Computed values

Task: estimate the PBEsol at r²SCAN's lattice result for C at the O position adjacent to an O vacancy (CO–VO) in hafnium oxide HfO₂ (No. 29) (defect charge -4, O site with CN = 3, C1 point symmetry).
Answer: mean distance from C to 3 Hf neighbours (for the defect's C) 2.083 Å